Simulation summary

the reaction HI* → H* + I* on Mo(110) precovered with 10.7 F per nm², 1.12 nm² cell by harmonic transition-state theory on RPBE//rev-vdW-DF2 (remark: the layer has a lower arrangement that the search missed; the layer rearranges into a higher form than its reference, and a lower one may exist; any barrier to entering the layer is left out; the saddle is mainly another motion than the bond's breaking) → log10 of the reaction probability per collision from the gas (300 °C, if the layer doesn't block it) -3.2